r2SCAN+SOC gives copper-site lithium in stannite-type Cu$_2$ZnSnSe$_4$ (1 of 10 replaced) a substitution energy E$_{sub}$ of -1.84 eV. BEEF-vdW predicts that an atomically thin sheet of VSn$_2$S$_4$Se$_2$ (No. 12) (layer number N = 1) (remark: doubtful: it includes the strain energy of another functional's geometry) has a heat of formation of -0.41 eV atom⁻¹. SevenNet-l3i5 (machine-learned potential) predicts that VRh5 (Cmmm) has a Hill-averaged shear modulus G$_H$ of 88.92 GPa, an isotropic Young's modulus in the Voigt–Reuss–Hill (VRH) scheme of 238.9 GPa, a Hill-averaged Poisson ratio of 0.344, a longitudinal acoustic velocity (polycrystalline average) of 5.800 km/s, a polycrystalline transverse sound velocity of 2.831 km/s and a Debye temperature (elastic) of 391.9 K. DFT (r2SCAN) predicts that a neutral indium vacancy (site 1 of 3) in In$_5$Sn$_2$ (No. 12) (supercell size: 28 atoms) has an average outward breathing displacement of the defect's nearest neighbours of -0.089 angstrom and a maximum displacement of a host atom from its unrelaxed position of 0.389 angstrom. DFT (PBEsol) gives Heusler CeCu₂In (110) (7.0 Å thin film) (remark: doubtful) a near-Fermi-level density of states (DOS, window half-width ≈ 0.2 eV) of 2.017 states/eV per atom. SevenNet-0 (machine-learned potential) predicts that a neutral P vacancy (4-fold site) in Mo2P3 (P-6m2) (35-atom cell, P-rich) has an E$_{form}$ of 1.37 eV. PET-MAD-S 1.6 (machine-learned potential) predicts that Ag substituting for In (8-fold site) in In10Sn4Bi (I4/m) (1 in 20) has a substitution energy E$_{sub}$ of 0.27 eV. r2SCAN+SOC gives RuRh$_2$Pt(100) (No. 139) (film 5.7 angstroms in thickness) (remark: doubtful: it includes the strain energy of another functional's geometry) an E$_{surf}$ of 2.69 J/m^2.